ωB97M-V//r²SCAN+rVV10 run on α-cristobalite SiO2(101) with 4.9 single silanols per nm², reaction O-Ni(iPr-amd)* + H2O + H2O → O-Ni(OH)* + HiPr-amd + H2O (co-reactant's ligand exchange; following O-H* + Ni(iPr-amd)2 → O-Ni(iPr-amd)* + HiPr-amd; the grafted Ni is bonded to one O and one OH of the surface; iPr-amd = N,N'-diisopropylacetamidinato), 1.63 nm² cell (remark: not checked against measurements; the reference surface isn't in its lowest form; the reference surface relaxed to a lower form) finished: co-adsorption energy of the two molecules in the initial state, with negative values meaning binding = -1.58 eV, reaction energy ΔE, separated reactants → separated products = 0.63 eV, energy of reaction from isolated reactants to adsorbed products, before any product desorbs = -1.46 eV, E(both gaseous products desorbed) − E(both adsorbed) = 2.08 eV
PBEsol ΔSCF on r²SCAN+rVV10 geometries run on HfO2(001) (monoclinic, fluorinated, bridging F: 7.6 nm⁻²), C atom (bonded to 3 H and N; one of 6 alike) of intact adsorbed HfCp(NMe2)3, adsorbed at a surface density of 0.95 × 10¹⁴ per cm² (remark: not checked against measurements; one of several forms of this termination; the surface is metastable, as it has a lower form) finished: C 1s BE shift with respect to C attached to 3 H and one N in the free CpHf(NMe2)3 molecule = -0.06 eV